[DD-PBE0] single F-for-O substitution in a low-density model of amorphous InGaZnO4 at 4.75 g/cm³, O site with d(O–Ga) = 1.82 Å and d(O–In) = 2.07, 2.17 Å in the defect-free cell (remark: a learned potential made the glass; not checked against measurements; one site in one model): transition level below conduction band (+1/-1) = 0.63 eV
[non-spin-polarized r2SCAN+rVV10//rev-vdW-DF2 in VASP] elementary step acacH* → acac* + H* on the (321) surface of molybdenum, Hacac: acetylacetone (enol), acac: acetylacetonate (remark: the same calculation in rev-vdW-DF2 missed its lab check; these minima needn't be the lowest): forward barrier from the local minimum just before the transition state = 0.553 eV, reverse barrier from the local minimum just after the transition state = 1.669 eV
[HSE06-D3(BJ)//r2SCAN+rVV10 with a ωB97M-V cluster correction] OH-terminated amorphous SiO2 (4.1 OH nm⁻²), etch step (*O)3Si(OH) + H3PO4(g) → (*O)2Si(OH)(OPO(OH)2) + *OH (H3PO4 breaking the Si-O back bond), reacting Si initially has O nearest neighbors at 1.59, 1.62, 1.64 and 1.65 Å and loses its bond to the one at 1.65 Å, 1.45 nm² cell (remark: r2SCAN+rVV10 missed its lab check on barriers; a higher saddle may lie on the way; one patch of a glass that a learned potential made; one site of one small amorphous model; the surface is metastable, as it has a lower form): activation barrier (from the adsorbed state) = 1.12 eV, transition-state energy (relative to the separated reactants) = -0.33 eV, reverse barrier = 1.00 eV
[rev-vdW-DF2] O on an outer site of N in free-standing monolayer WSi2N4 (remark: not checked against measurements): formation energy when neutral (from O2 gas and N2 gas) = 0.56 eV